[revTPSS] PtCu₂Al in P2/m, no. 10: DOS within ~0.2 eV of E_F = 0.331 states/eV per atom, average Fermi velocity = 6.689 10⁵ m/s
[PBE+rVV10L] B2 NiAl, fixed NiGa cell: DOS within ~0.2 eV of E_F = 0.432 states/eV per atom, average Fermi velocity = 6.860 10⁵ m/s, largest local magnetic moment (spin contribution) = 0.000 Bohr magnetons
[PBE] MnFe₄Pt₂Ni₃ in Pm, no. 6, [010] axis strained by +1%, remaining dimensions unchanged: DOS within ~0.2 eV of E_F = 0.701 states/eV per atom, spin polarization ratio near the Fermi energy = -44.22 %, largest local magnetic moment (spin contribution) = 3.393 Bohr magnetons, elastic strain energy = 1.025 meV atom⁻¹, uniaxial stress (tension positive) = 2.853 GPa
[RPBE] CdCoO₂ in P4̄m2, no. 115 (remark: not the ground state): DOS within ~0.2 eV of E_F = 0.273 states/eV per atom, average Fermi velocity = 1.680 10⁵ m/s, spin polarization ratio near the Fermi energy = -85.31 %, largest local magnetic moment (spin contribution) = 2.513 Bohr magnetons